| formula | symmetry | system | method | remark | result |
|---|---|---|---|---|---|
| CuAu-I ordered InGaAs2 | P-4m2 | interstitial hydrogen neighboring a sulfur-on-arsenic substitution, net charge 0 e, In/Ga ordering on alternate (001) planes, unlike the near-random real alloy | r2SCAN | - | Bader charge of Ga (one atom 4.3 Å from the defect's centre) 0.70 e; Bader charge of As (one atom 4.7 Å from the defect's centre) -0.69 e; Bader charge of As (mean over 2 atoms 4.9 Å from the defect's centre) -0.68 e; Bader charge of As (one atom 5.0 Å from the defect's centre) -0.68 e |
| Ga on Ir's site in amorphous Ir45Ta55 | - | mean over sites | r2SCAN | a learned potential made the glass | Bader charge of Ga 0.03 e; Bader volume of Ga 13.6 Å³; magnetic moment of Ga 0 μB; distance from Ga to its nearest atom 2.54 Å |
| wurtzite GaN | P63mc | phosphorus-on-nitrogen substitution neighboring a beryllium-on-gallium substitution, in the q = -1 charge state | r2SCAN | - | Bader charge of Ga (mean over 2 atoms 3.6 Å from the defect's centre) 1.61 e; Bader charge of Ga (mean over 2 atoms 3.8 Å from the defect's centre) 1.60 e |
| Ga interstitial in a-Ta2O5 | - | total cell charge +3, mean over cells of the lowest-energy site | r2SCAN | a learned potential made the glass | Bader charge of Ga 2.02 e; net spin moment 0.0 μB |